Q: What does HISS give for Pt4BaB4 (0 0 1) (I4/m) (film 5.3 angstroms in thickness) (remark: doubtful: it includes the strain energy of another functional's geometry)?
A: The surface energy γ is 1.42 J/m^2.

Task: estimate the r²SCAN result for Au7AgHf (Fmm2).
Answer: cell volume per atom 17.9 A^3/atom

Q: What does rVV10 give for MgMn2Cl6 (C2/m) (remark: not the ground state)?
A: The electron effective mass is 1.83 m_0.

Task: estimate the r²SCAN result for Cd substituting for Zn in Cu2ZnSiSTe3 (Cm) (1 in 4).
Answer: length of lattice vector a 8.217 Å, b-axis length 8.298 Å, c-axis lattice parameter 7.015 Å, average bond length at the dopant site (4 nearest neighbors) 2.748 Å and volumetric strain based on volume per atom 1.428 %

Q: What does PBEsol+DMFT give for CoFeSb4 (P2/m)?
A: The long-time d-shell moment in the paramagnet (maximum over sites) is 0.577 Bohr magnetons, the largest instantaneous d-shell moment m_inst is 1.722 Bohr magnetons and the quasiparticle mass renormalisation is 1.989.

Q: What does rVV10 give for a two-dimensional structure of PdGeSe4 (P2/m) (2 layers thick)?
A: The mean nearest-neighbour distance is 2.560 Å, the z_max − z_min of the atomic positions is 8.921 Å and the mean interlayer spacing ⟨d⟩ is 5.944 Å.

Task: estimate the vdW-DF3-opt2 result for Au3Co2Ti3 (P-62m).
Answer: average DOS within approximately ±0.2 eV of the Fermi level 0.773 states/eV per atom

Q: What does GGA-PBEsol give for a neutral Zn-site vacancy (V_Zn) in GaZnBa (Pnma) (24-atom supercell, referenced to the pure elements)?
A: The E_form is 0.92 eV.

Task: estimate the OFR2 result for monoclinic NbInO4.
Answer: E_form -2.38 eV atom⁻¹

Q: What does r²SCAN+SOC give for Co incorporated on the Ru sublattice (Co_Ru) in rutile RuO2 (x_Co = 12.5%)?
A: The average DOS within approximately ±0.4 eV of the Fermi level is 0.574 states/eV per atom.

Q: What does r²SCAN give for a neutral Ti-site vacancy (v_Ti) (next to 8 Si, 2 Ti and 2 V) in V2Ti3ZrSi6 (Pm) (24-atom supercell, referenced to the pure elements)?
A: The E_form is 2.03 eV.

Task: estimate the rev-vdW-DF2 result for the (010) surface of Sr2Bi2O2Se3 (C2/m) (6.1 Å film) (remark: doubtful: it includes the strain energy of another functional's geometry).
Answer: surface energy γ 0.92 J/m^2

Q: What does HSE give for a neutral Al antisite on the Ga site (Al_Ga) (site 4 of 4) in AlGa4As4Sb (R3m) (30-atom supercell, referenced to the pure elements) (remark: doubtful: it includes the strain energy of another functional's geometry)?
A: The E_form is -0.31 eV.

Task: estimate the GGA-PBEsol result for MnCaCsCl6 (C2).
Answer: largest atomic spin magnetic moment 3.561 Bohr magnetons

Q: What does v2-sregTM give for W incorporated on the Zr sublattice (W_Zr) in InPtZr6 (Pm-3) (substituted fraction x = 1/24)?
A: The average DOS within approximately ±0.4 eV of the Fermi level is 0.975 states/eV per atom.

Task: estimate the r²SCAN+rVV10 result for a neutral S-site vacancy (V_S) (site 1 of 3) in Nb2PdS6 (C2/m) (27 atoms per supercell).
Answer: avg. 1NN radial relaxation around the defect (+ outward, − inward) 0.114 Å and largest displacement magnitude among host-lattice atoms 0.238 Å

Q: What does GGA-PBEsol give for Sc8Al3InSe4 (R-3m)?
A: The average DOS within approximately ±0.4 eV of the Fermi level is 0.457 states/eV per atom.

Task: estimate the HSE result for NiPd2Ge4 (10-11) (R-3m) (film 9.9 angstroms in thickness).
Answer: average DOS within approximately ±0.2 eV of the Fermi level 0.328 states/eV per atom

Q: What does PET-OMat-S (machine-learned potential) give for ordered Mn3Si1.5Ge0.5 (R3m)?
A: The Hill shear modulus is 80.82 GPa, the isotropic Young's modulus in the Voigt–Reuss–Hill (VRH) scheme is 204.9 GPa, the highest zone-center phonon frequency of the computed cell is 390.1 cm-1, the excess enthalpy over a mechanical mixture of R-3m Mn3Ge2 and R-3m Mn3Si2 is -0.654 meV/atom, the Poisson's ratio (Voigt–Reuss–Hill average) is 0.268 and the vL (polycrystal) is 6.421 km s⁻¹.

Q: What does DFT-LDA give for Pb5SSe2Te2 (I4mm)?
A: The electron effective mass is 1.02 m_0.

Q: What does r²SCAN give for a neutral Sn-site vacancy (V_Sn) in SnGeSi2Se8 (C2) (48-atom supercell, referenced to the pure elements)?
A: The E_form is 3.99 eV.

Q: What does r²SCAN+D3(BJ)-ATM give for a two-dimensional structure of 2H-VSe2 (3 layers thick)?
A: The valence band maximum below the vacuum level is 5.57 eV.

Task: estimate the AM05 result for Cd incorporated on the Mg sublattice (Cd_Mg) (13-fold site) in Mg2Si (Pnma) (substituted fraction x = 1/32) (remark: doubtful: it includes the strain energy of another functional's geometry).
Answer: ΔE_sub 0.59 eV

Q: What does GGA-PBEsol give for W2SiN (P2)?
A: The average DOS within approximately ±0.4 eV of the Fermi level is 0.400 states/eV per atom, the Hill shear modulus is 91.25 GPa, the isotropic Young's modulus in the Voigt–Reuss–Hill (VRH) scheme is 246.8 GPa, the Poisson's ratio (Voigt–Reuss–Hill average) is 0.352, the vL (polycrystal) is 5.460 km s⁻¹ and the transverse elastic wave velocity in the polycrystal is 2.609 km s⁻¹.